Computed values

## orthorhombic TlNa$_{4}$I$_{5}$(100) (space group Immm, no. 71), film thickness 9.1 Å
r2SCAN+rVV10 results
ionization energy: 5.2 eV

## monoclinic CoTeBr (space group C2/m, no. 12), sheet, 3 monolayers
DFT-r2SCAN results
ionization energy: 5.4 eV

## monoclinic Zn$_{3}$CdS$_{4}$(010) (space group Cm, no. 8), film thickness 3.9 Å
DFT-HSE06 results
ionization energy: 7.0 eV

## Cs2K2HgSb2 (space group R-3m), (11-20) surface, 6.1 Å film
DFT-PBEsol results
ionization energy: 2.4 eV

## SrAgBiSe3 (space group P21/m), (010) surface, 6.3 Å film
DFT-PBEsol results
ionization energy: 4.7 eV

## rhombohedral zirconium(II) bromide (ZrBr$_{2}$) (space group R-3, no. 148), (10-11) face, film thickness 14.5 Å
vdW-DF-cx results
ionization energy: 4.5 eV

## Sr$_{2}$SbBr, (001) film, ~10 Å slab cut parallel to {100} of the cubic parent structure, with As occupying the outermost Sb sites
DFT-r2SCAN results
ionization energy: 3.6 eV

## orthorhombic CdMgS$_{2}$(010) (space group Pmmn, no. 59), film thickness 13.2 Å
SCAN+rVV10 results
ionization energy: 5.6 eV

## orthorhombic ZnSn$_{2}$O$_{3}$ (space group Pmn2$_{1}$, no. 31), sheet, 1-layer
r2SCAN+D3(BJ) results
ionization energy: 5.5 eV

## TlCdSbBr6 (space group P312), (11-20) surface, 14.3 Å film
DFT (LDA) results
ionization energy: 6.8 eV

## monoclinic CaLi$_{2}$I$_{4}$(010) (space group C2/m, no. 12), film thickness 11.4 Å
DFT-PBEsol results
ionization energy: 5.8 eV

## orthorhombic Zn$_{2}$BeTe$_{3}$(100) (space group Imm2, no. 44), film thickness 10.4 Å
HSE12 results
ionization energy: 5.9 eV